formula & symmetry & case & theory & remark & result \\
\hline
aqueous [TeOF(OH)4]⁻ & - & octahedral, singlet & B3LYP-D4/C-PCM with no outer waters & - & Te-F distance 2.004 Å; Te–O(oxo) bond distance 1.855 Å; shortest Te–OH bond length 1.975 Å; longest Te–O(hydroxo) distance 1.997 Å \\
the gas-phase dissociative ionization e⁻ + Hf(NMe2)2(OH)2 → Hf(NMe2)(OH)2⁺ + NMe2 + 2 e⁻ & - & - & PBE0-D3(BJ)//ωB97X-D3(BJ) & not checked against measurements & E$_{th}$ (thermochemical, 0 K) 9.77 eV \\
SiBr2Cl2 adsorbed on Si-terminated C49-TiSi2(021) (axes a < c < b) & - & - & RPBE//rev-vdW-DF2 & the same calculation in rev-vdW-DF2 missed its lab check & E$_{ad}$ (negative = bound) 0.22 eV; formation energy referenced to gas-phase HCl, SiH$_{4}$, HBr and H$_{2}$ -2.46 eV \\
Si & - & C–H complex (C$_{i}$–H$_{i}$), charge +1, Cs symmetry, local vibrational mode: the 4th highest of 7 & r2SCAN & - & fraction of the mode's kinetic energy localized on the defect's C atom 0.63; kinetic energy fraction of the mode localized on a Si neighbor at 1.80 Å from the defect C 0.28; fraction of the mode's kinetic energy localized on the defect's H atom 0.08; angle between ⟨100⟩ and the displacement of the defect C atom 9 degrees \\
reaction Ni(acac)2* → Ni(CH3C(O)CC(CH3)O)(acac)* + H* on Al/Ni-terminated NiAl(110) precovered with 21.9 Ni per nm² & - & 1.64 nm² cell, acac: acetylacetonate & harmonic transition-state theory on optB88-vdW//rev-vdW-DF2 & the same calculation in rev-vdW-DF2 missed its lab check on clean surfaces' barriers; the program warned about an electronic state; the surface itself rearranges; may be too fast, as any rise to the separated fragments isn't counted & log10 k$_{f}$(200 °C) in s⁻¹ -1.2; log10 k$_{f}$(300 °C) in s⁻¹ 1.2; log10 k$_{f}$(400 °C) in s⁻¹ 2.9 \\
Cl adatom on clean Rh(111) & - & 1.01 adsorbates per nm² & r2SCAN+rVV10 & - & q$_{ads}$ (Bader, net) -0.41 e; change in work function on adsorption (ΔΦ) -0.03 eV; modulus of the adsorbate's Hirshfeld-projected spin magnetic moment 0.00 μB \\
one Ti atom on free-standing graphene with a divacancy whose 4 rim atoms each carry one H & - & - & RPBE on r2SCAN+rVV10 geometries & not checked against measurements; leaving the opening costs more & ΔE‡ for passage through the sheet, relative to the landing site 0.44 eV \\
c-In$_{2}$O$_{3}$ & - & N–N complex (N$_{O}$–N$_{O}$), charge +1, spin 1/2, about C2 symmetry, nucleus: N with 1 N at 1.40 Å and 3 In at 2.22 to 2.30 Å, part of the defect and with the most spin, mean of 2 alike & r2SCAN on HSE06 geometries & in a test radical the isotropic part was over 25% off the all-electron value & isotropic part of the nitrogen-14 hyperfine tensor 31.1 MHz; b(¹⁴N) in A∥ = a + 2b 22.8 MHz \\
Si-N bond breaking by aqueous NH$_{4}$⁺/HF$_{2}$⁻ etchant in the Si nitride model cluster Si(NH$_{2}$)$_{3}$-NHSiH$_{3}$ & - & explicit solvation by 3 extra waters, 1 molar etchant in preassociated form, associative channel & ωB97M-V/SMD//B3LYP-D4 & this method missed its lab check; probably overstates the barrier, as another protonated group would leave first; ωB97M-V's Si-N barriers are far below those from measured etch rates & ΔE‡_elec(gas) contribution to ΔG‡ (25 °C) 56.5 kJ/mol; solvation part of ΔG$_{act}$ (continuum model, T = 25 °C) -2.4 kJ/mol; ΔZPE term of the free-energy barrier ΔG‡ at 25 °C -12.6 kJ/mol; thermal enthalpy component of the free energy barrier at 25 °C -1.2 kJ/mol; activation entropy term −TΔS‡ at 25 °C 2.4 kJ/mol \\
ruthenium interstitial in amorphous Ga$_{2}$O$_{3}$ & - & defect charge +1, E$_{F}$ at mid-gap, mean over cells (lowest-energy site in each) & r2SCAN+rVV10 on r2SCAN geometries & not checked against measurements; a learned potential made the glass; an electronic state is unsure & insertion energy relative to bulk Ru 1.21 eV; solution energy relative to an isolated Ru atom -5.46 eV \\
reaction RuOF4(g) + 1/3 (CH3)3CNH2(g) → Ru(s) + 2/3 CF2O(g) + 1/3 HCN(g) + 1/3 CO(g) + 1/3 H2(g) + 8/3 HF(g) & - & - & RPBE//rev-vdW-DF2 & this method missed its lab check, putting depositions too far uphill & ZPE-uncorrected reaction energy (electronic energies only) -1.73 eV; Gibbs free energy of reaction at 200 °C and 1 bar partial pressure of each gas -3.93 eV; Gibbs free energy of reaction at 300 °C and 1 bar partial pressure of each gas -4.34 eV; Gibbs free energy of reaction at 400 °C and 1 bar partial pressure of each gas -4.76 eV \\
gas-phase reaction HfCpCl3 + Si(NH2)4 → Hf(NH2)Cl3 + Si(NH2)3(cyclo[CHCHCHCHCH]) & - & second reactant: a molecular model of an amino group; surface modeled: silicon nitride & transition-state theory with Eckart tunneling on ωB97M-V//ωB97X-D3(BJ) & not checked against measurements; another of the model's groups binds in the highest saddle, which may lie too low & log₁₀ of the rate coefficient in cm³ molecule⁻¹ s⁻¹ at 100 °C in the high-pressure limit -29.5; log₁₀ of the rate coefficient in cm³ molecule⁻¹ s⁻¹ at 200 °C in the high-pressure limit -26.8; log₁₀ of the rate coefficient in cm³ molecule⁻¹ s⁻¹ at 300 °C in the high-pressure limit -25.1; log₁₀ of the rate coefficient in cm³ molecule⁻¹ s⁻¹ at 400 °C in the high-pressure limit -23.9 \\
CdS & P6$_{3}$mc, No. 186 & growth-type intrinsic stacking fault (I1) on (0001), biaxially stretched by 2% in the plane & HSE06 on r2SCAN geometries & - & electron potential-energy step across the fault, towards the cation face -0.066 eV \\
gaseous Mo(NH2)(OH)Cl4 & - & - & ωB97X-D3(BJ) & - & electric dipole magnitude 3.45 D \\
amorphous Ga-Zn-O with Ga:Zn = 1:2 & - & O atom (neighbours Ga at 1.87 Å (which has 4 O), Zn at 1.98 Å (4 O), Zn at 2.03 Å (4 O), Zn at 2.15 Å (4 O); 2.49 Å from the defect) at interstitial H (charge 0; as H on metal; nearest metals Zn at 1.7 Å, Zn at 1.9 Å, Zn at 2.9 Å, Zn at 3.0 Å and Ga at 3.1 Å) & r2SCAN & a learned potential made the glass; this form is never the stable one in HSE06 & A$_{iso}$(¹⁷O) -39.2 MHz; ¹⁷O hyperfine tensor eigenvalue closest to zero -21.1 MHz; principal ¹⁷O hyperfine coupling constant of intermediate magnitude -21.6 MHz; largest-magnitude ¹⁷O A-tensor principal component -74.9 MHz \\
fully OH-covered Si-face 4H-SiC(0001) surface (one OH on each surface Si) & - & band of the rock of CH3 bonded to Si (mixed with the antisymmetric Si-C stretch of CH3 bonded to Si; the 2nd highest in wavenumber of 3 such; 2 modes per cell) at the reacting site after the step O-H* + SiMe3(NMe2) → O-SiMe3* + HNMe2, simulation cell of 1.0 nm² & r2SCAN+rVV10 & not checked against measurements; an idealized termination; the product may have lower forms & absolute IR intensity A per cell (E-field perpendicular to the surface) 1.8 km/mol \\
α-cristobalite SiO2(101) with 4.9 single silanols per nm² & - & reaction Sn-O-H* + HfCl4 → Sn-O-HfCl3* + HCl (next cycle's ligand exchange; following O-H* + SnCl4 → O-SnCl3* + HCl and then O-SnCl3* + H2O → O-SnCl2(OH)* + HCl and then O-SnCl2(OH)* + H2O → O-SnCl(OH)2* + HCl and then O-SnCl(OH)2* + H2O → O-Sn(OH)3* + HCl; the grafted Sn is bonded to one O and one OH of the surface), 1.63 nm² cell & ωB97M-V//r2SCAN+rVV10 & not checked against measurements & pre-reaction adsorption energy, negative when bound -1.87 eV; reaction energy with both reactants and products at infinite separation -0.43 eV; energy of the separated products relative to the separated reactants, at the best site found -0.69 eV; energy of the adsorbed products relative to the separated reactants, before desorption -0.88 eV; energy needed to release the adsorbed product into the gas phase 0.44 eV \\
a free-standing (001) film of 12 cation layers cut from polar orthorhombic (Pca21) HfO2 & - & polar axis c, 1×2 cell, with 1 × (O²⁻ added on the positive face and O²⁻ taken off on the negative face) per 52 Å² cell & r2SCAN+rVV10 & not checked against measurements & mean nearest-neighbor cation–anion distance in cation layer 7 from the polarization's positive face 2.132 Å; mean nearest-neighbor cation–anion distance in cation layer 8 from the polarization's positive face 2.131 Å; mean nearest-neighbor cation–anion distance in cation layer 9 from the polarization's positive face 2.131 Å; mean nearest-neighbor cation–anion distance in cation layer 10 from the polarization's positive face 2.129 Å; mean nearest-neighbor cation–anion distance in cation layer 11 from the polarization's positive face 2.124 Å; mean nearest-neighbor cation–anion distance in cation layer 12 from the polarization's positive face 2.039 Å \\
gaseous Zr(SMe)4 & - & name: tetrakis(methanethiolato)zirconium & ωB97M-V//ωB97X-D3(BJ) & - & ΔE for cation relaxation from the neutral equilibrium structure -0.71 eV; negative-ion energy change on relaxing from the neutral's geometry -0.50 eV \\
an O vacancy with added H near the interface of amorphous HfO2 on amorphous In3GaZn2O8 & - & 0.5 Å into the amorphous In3GaZn2O8 from interface 1 & HSE06 & one site in one model; a lower structure may be missing; the passivant doesn't stay bonded at the defect; not checked against measurements & E$_{reaction}$ (passivation, H$_{2}$ reservoir) at E$_{F}$ = E$_{midgap}$ of amorphous In$_{3}$GaZn$_{2}$O$_{8}$, negative for exothermic -1.29 eV \\
TiO$_{2}$ in the rutile structure & - & (111) epi film, biaxial strain -0.5%, SG C2/m, ideal rutile axes a ≤ b & LDA & the same calculation in PBEsol on the r2SCAN+rVV10 structure missed its lab check & electronic dielectric constant along a 7.47; relative permittivity at optical frequencies for E ∥ b 7.47; high-frequency relative permittivity parallel to the c axis 8.84 \\
B-Ta$_{2}$O$_{5}$ & - & Zn substituting for Ta (Zn$_{Ta}$) & DD-RSH-CAM & a further charge may be stable & lowest value of q among the stable charge states -3 e \\
WCl$_{5}$* → WCl$_{4}$* + Cl* on W(110) & - & - & harmonic transition-state theory on optB88-vdW//rev-vdW-DF2 & the same calculation in rev-vdW-DF2 missed its lab check on barriers; it probably has a faster way to split & log10 k$_{f}$(200 °C) in s⁻¹ 11.6; log10 k$_{f}$(300 °C) in s⁻¹ 11.8; log10 k$_{f}$(400 °C) in s⁻¹ 12.0; base-10 logarithm of the per-site reverse rate constant in s⁻¹ at 300 °C and unit coverages 4.7; base-10 logarithm of the reactive sticking coefficient at 300 °C 0.0 \\
Ir(111)-(2×2) with 0.25 ML of O in fcc sites & - & surface Ir atom (bonded to H and 9 Ir; 1.2 Å below the adsorbate-free surface's top heavy atom; one of 2 alike) beside intact adsorbed SiMe2(NMe2)2, adsorbate coverage of 0.98 per nm² & r2SCAN+rVV10 & - & Ir–H bond length 1.87 Å; d$_{min}$(Ir–Ir) 2.70 Å; upper end of the Ir–Ir bond-length range 2.72 Å \\